Simulation summary

With r2SCAN meta-GGA, we obtain for a (0001)-oriented surface of Li<sub>8</sub>PtO<sub>6</sub> in R-3, #148 (top layer 3 Li, then 3 O, from the bulk band edges) an electron affinity χ of 0.57 eV.
With HSE06 hybrid DFT, we obtain for a (001)-oriented surface of Tl<sub>3</sub>PS<sub>4</sub> in Pnma, #62 (top layer Tl, then S, 2 S (out of PS<sub>2</sub>), P (out of PS<sub>2</sub>) and 2 Tl, from the bulk band edges) an electron affinity χ of 3.13 eV.
Calculations on a (01-1)-oriented surface of Rb<sub>4</sub>Fe<sub>2</sub>S<sub>5</sub> in P-1, #2 (top layer Rb, then 2 Rb, from the bulk band edges) with r²SCAN+rVV10 yield an electron affinity χ of 2.33 eV.
Calculations on a (100)-oriented surface of MgMnGa<sub>4</sub>Se<sub>8</sub> in P-4, #81 (top layer Se, then half a layer of Se and MnGa<sub>2</sub>, from the bulk band edges) with r²SCAN+rVV10 yield an electron affinity χ of 4.47 eV.